Computed values

formula	symmetry	case	functional	remark	result
anatase titanium dioxide	-	vacancy-assisted diffusion of substitutional tantalum on titanium sites, 3- charge state	r²SCAN	The r2SCAN search in 96 sites also met a path whose top is at only about 2.3 eV	[1 0 0] migration barrier 2.76 eV; highest solute-jump saddle-point energy Esp 1.93 eV; upper limit on E_mig for 3D diffusion 3.18 eV
Na3GaB4O9	P21/m	(100) surface, ending in Na over 2 O, from the bulk band edges	r²SCAN	-	EA 0.49 eV